First-principles data

PBEsol predicts that a neutral indium antisite on the gold site in Pd₂Au₃AgIn₃ (P-62m, No. 189) (calculated in a cell of 27 atoms) has a density of states within about 0.4 eV of the Fermi level of 0.335 states/eV per atom. HISS predicts that Mg₉Zr₃Zn₂Cu₂₂ (P31m, No. 157) (intermediate defect pair) has a density of states within about 0.4 eV of the Fermi level of 0.312 states/eV per atom. OFR2 gives a neutral scandium antisite on the iridium site in Sc₂Fe₃Ir (R-3m, No. 166) (calculated in a cell of 24 atoms) a density of states within about 0.4 eV of the Fermi level of 0.777 states/eV per atom, a spin polarisation near the Fermi level of -9.08 %, a net spin moment of the cell of 20.25 μB and a largest spin moment on one atom of 2.264 μB. HSE06 predicts that SrRhNiGa₂ (I-4m2, No. 119) has a density of states within about 0.4 eV of the Fermi level of 0.338 states/eV per atom.